Compound	System	Functional	Remark	lg of the rate of uptake on Si3N4 divided by the rate of uptake on SiO2, T = 150 °C	lg of the rate of uptake on Si3N4 divided by the rate of uptake on SiO2, T = 250 °C	lg of the rate of uptake on Si3N4 divided by the rate of uptake on SiO2, T = 350 °C
a-Si3N4 (4.3 NH2/nm², 4.3 NH/nm²) vs. a-SiO2 (4.1 OH/nm²)	initial uptake of (cyclopentadienyl)trimethoxohafnium with no inhibitor, P_prec = 10 Pa	transition-state theory on HSE06-D3(BJ)//r2SCAN+rVV10 (no better than guessing on published processes)	r2SCAN+rVV10 missed its lab check on sticking probabilities; first steps on ideal surfaces, not a film's selectivity; one patch of a glass that a learned potential made; the slab has a lower form; this approach missed its lab check on selectivity	-2.1	-3.4	-3.9